Relaxed structures from a DFT study of the reaction MoO2(acac)2* → MoO2(acac)* + acac* on Mo(110) precovered with 1.7 acac per nm²

They can include metastable forms and reference structures, such as a clean host or a free molecule. Learned potentials proposed many of the starting structures, and made any amorphous part.

A slab (C15H21Mo100O6), relaxed in rev-vdW-DF2 with the first 50 atoms held:
142
Lattice="13.6343 0 0 -4.5448 12.8545 0 0 0 27.5" pbc="T T F"
Mo 0 0 6
Mo 2.727 0 6
Mo 5.454 0 6
Mo 8.181 0 6
Mo 10.907 0 6
Mo -0.909 2.571 6
Mo 1.818 2.571 6
Mo 4.545 2.571 6
Mo 7.272 2.571 6
Mo 9.998 2.571 6
Mo -1.818 5.142 6
Mo 0.909 5.142 6
Mo 3.636 5.142 6
Mo 6.363 5.142 6
Mo 9.089 5.142 6
Mo -2.727 7.713 6
Mo 0 7.713 6
Mo 2.727 7.713 6
Mo 5.454 7.713 6
Mo 8.181 7.713 6
Mo -3.636 10.284 6
Mo -0.909 10.284 6
Mo 1.818 10.284 6
Mo 4.545 10.284 6
Mo 7.272 10.284 6
Mo 0.909 1.286 8.226
Mo 3.636 1.286 8.226
Mo 6.363 1.286 8.226
Mo 9.089 1.286 8.226
Mo 11.816 1.286 8.226
Mo 0 3.856 8.226
Mo 2.727 3.856 8.226
Mo 5.454 3.856 8.226
Mo 8.181 3.856 8.226
Mo 10.907 3.856 8.226
Mo -0.909 6.427 8.226
Mo 1.818 6.427 8.226
Mo 4.545 6.427 8.226
Mo 7.272 6.427 8.226
Mo 9.999 6.427 8.226
Mo -1.818 8.998 8.226
Mo 0.909 8.998 8.226
Mo 3.636 8.998 8.226
Mo 6.363 8.998 8.226
Mo 9.089 8.998 8.226
Mo -2.727 11.569 8.226
Mo 0 11.569 8.226
Mo 2.727 11.569 8.226
Mo 5.454 11.569 8.226
Mo 8.181 11.569 8.226
Mo 5.463 0.007 10.443
Mo 1.83 2.581 10.442
Mo 9.993 2.577 10.445
Mo 2.739 7.744 10.411
Mo 8.186 7.699 10.414
Mo -0.907 10.301 10.434
Mo 1.83 10.261 10.404
Mo 7.265 10.266 10.437
Mo -4.525 12.839 10.422
Mo 2.721 0.005 10.459
Mo 8.196 0.006 10.493
Mo 10.911 0.023 10.453
Mo -0.899 2.567 10.459
Mo 4.55 2.567 10.452
Mo 7.277 2.57 10.473
Mo 0.89 5.147 10.503
Mo 3.628 5.147 10.458
Mo 6.36 5.143 10.451
Mo 9.087 5.145 10.452
Mo 11.814 5.114 10.455
Mo -2.722 7.72 10.463
Mo -0.011 7.702 10.507
Mo 5.44 7.726 10.471
Mo -3.619 10.27 10.468
Mo 4.556 10.311 10.48
Mo 9.933 6.44 12.549
Mo 3.64 1.223 12.64
Mo 0.868 1.339 12.633
Mo 6.278 1.309 12.618
Mo 11.795 1.346 12.573
Mo 2.778 3.836 12.578
Mo 8.162 3.828 12.598
Mo 10.859 3.805 12.553
Mo 5.443 3.854 12.607
Mo 4.555 6.412 12.597
Mo 7.253 6.414 12.595
Mo 0.891 8.938 12.633
Mo 6.459 8.922 12.579
Mo 9.097 8.989 12.623
Mo 0.012 11.55 12.559
Mo 2.596 11.555 12.635
Mo 8.143 11.595 12.601
Mo 9.059 1.242 12.68
Mo 0.081 3.881 12.681
Mo -1.041 6.313 12.678
Mo 1.932 6.478 12.675
Mo -1.74 8.951 12.734
Mo 3.659 9.068 12.716
Mo -2.614 11.484 12.717
Mo 5.53 11.618 12.703
O 2.064 0.295 14.133
O 5.383 9.976 14.053
O 9.479 10.774 14.115
O -0.083 5.333 14.294
O 4.632 12.653 14.325
O -1.48 7.673 14.351
C 13.302 0.204 14.575
C 0.966 7.538 14.606
C -0.285 8.359 14.617
C 0.944 0.924 14.732
C 1.064 6.06 14.665
C 8.505 11.616 14.709
C 3.378 12.12 14.688
C 4.214 9.607 14.767
C 3.242 10.69 14.845
H 12.486 0.777 15.056
H 7.065 1.186 15.237
H 1.743 7.997 15.227
H 2.35 10.411 15.413
C 7.161 0.16 15.64
H 2.076 4.404 15.595
H 5.115 7.867 15.655
H -1.336 9.938 15.653
H 7.493 9.984 15.658
H 2.194 2.272 15.823
C 1.817 5.448 15.819
C -0.45 9.3 15.794
H 1.606 12.625 15.829
C 4.482 8.718 15.949
H 0.422 9.958 15.907
C 7.772 11.026 15.87
C 1.254 1.719 15.961
H 2.752 5.992 16.005
H 6.853 11.599 16.065
H 0.449 2.437 16.171
H 3.539 8.325 16.357
H 7.702 0.237 16.603
H 1.2 5.468 16.738
H -0.579 8.718 16.726
H 1.367 1.055 16.839
H 4.987 9.277 16.759
H 8.399 11.046 16.781
